First-principles data

At the DFT (r2SCAN) level, SnCdCuAgSeS₃ (space group P1, triclinic) (under biaxial strain of -1.5% in the (010) plane) shows a distance from Sn to its farthest first-shell neighbor of 2.552 Å and an εzz (z normal to the (010) plane) of 1.883 %.

At the DFT (LDA) level, ordered Ge₀.₂₅Si₀.₇₅ (space group Cmcm, orthorhombic) (under biaxial strain of -2.25% in the (001) plane) shows a V/N of 20 A^3/atom.

According to DFT (r2SCAN), Sn₂Cs₂Te₅S (space group P1, triclinic) has a CBM effective mass of 0.69 m₀.

At the hybrid DFT (HSE06) level, zinc-blende ZnSe (space group F-43m) shows a calculated minimum direct band gap of 2.511 eV. When it is measured, the band gap is 2.8 eV (bulk).

According to MS2, GaAl3As3Sb (space group P3m1) (-2.4% biaxial strain in the (0001) plane) has an energy relative to the unstrained structure of 14.60 meV/atom and a half-trace of the in-plane stress tensor (compression negative) of -4.081 GPa.

According to PET-MAD-S 1.6 (machine-learned potential), RbBrF₂ (space group P6₃/mmc, hexagonal) (remark: without LO-TO splitting) has a highest optical phonon frequency at Γ of 495 cm⁻¹.

At the HSE12s level, NiPt₂Mo (space group P4/mmm, tetragonal) shows a magnetic moment per atom of 1.0 μB per atom.

According to hybrid DFT (HSE06), In₂N (space group P6₃mc, hexagonal) has a minimum optical phonon frequency ω_min at the Γ point (imaginary modes negative) of 35.29 cm⁻¹.

According to hybrid DFT (HSE06), Sr2BaGa (space group P4mm) (remark: without LO-TO splitting) has a highest optical phonon frequency at Γ of 106 cm⁻¹.

According to rVV10, Sn₃SSe₂Te₃ (space group P3m1, trigonal) has a ΔEf of -0.2 eV/atom.

According to DFT (r2SCAN), NiBaPF (space group P4/nmm, tetragonal) has a ΔEf of -2.1 eV/atom.

According to PBEsol+DMFT, CsVBr6 (space group C2/m) has a largest screened d-shell local moment in the paramagnetic phase of 0.076 Bohr magnetons and a maximum equal-time d-shell moment of 1.648 Bohr magnetons.